Computed values

Calculations on aqueous [Pb(C6H5O2)(H2O)2]⁺ (distorted seesaw, singlet, ligand bound by 1 phenolic O and 1 phenolic OH, protonated at coordinated phenolic O; ligand, in any protonation state: catecholate) with B3LYP-D4/C-PCM with no outer waters yield a bond length from Pb to the ligand's phenolic O of 2.267 Å, a bond length from Pb to the ligand's phenolic OH of 2.602 Å, a shortest bond length from Pb to water of 2.525 Å and a longest bond length from Pb to water of 2.572 Å.